First-principles data

Compound & Space group & Case & Method & Remark & Result \\
\hline
tetragonal TaTiCo$_6$ & No. 129 & 2 + 2 superlattice & r2SCAN meta-GGA & doubtful & calculated VBM–CBM gap 0.00 eV \\
orthorhombic V$_2$FeRu & No. 47 & 3 + 3 superlattice & DFT (PBEsol) & - & E$_f$ -0.19 eV per atom \\
triclinic ordered Ni$_2$Al$_{0.5}$Ga$_{0.5}$SiGe$_2$ & No. 1 & 2 + 2 superlattice & DFT (PBEsol) & - & average DOS within approximately ±0.4 eV of the Fermi level 0.247 states/eV per atom \\
trigonal Ti$_4$GeBCP & No. 156 & 1 + 1 superlattice & DFT (PBEsol) & - & volume 13.1 Å3/atom \\